First-principles data

| formula | system | theory | remark | Ru–Cl distance in the transition state, breaking bond [Å] | TS imaginary mode frequency with a frozen slab (absolute value) [1/cm] | net adsorbate charge at the transition state from Bader analysis [e] | ZPE difference between transition state and initial state [eV] |
|---|---|---|---|---|---|---|---|
| the reaction RuCl4* → RuCl3* + Cl* on Ru/Si-terminated CsCl-type RuSi(110) precovered with 16.5 Ru per nm² | 0.97 nm² cell | rev-vdW-DF2 | the program warned about an electronic state | 3.20 | 37 | -1.30 | -0.01 |